DFT results

ordered Sc₀.₅In₀.₅N [R-3m] was studied in r2SCAN, where its enthalpy of formation equals -1.03 eV atom⁻¹.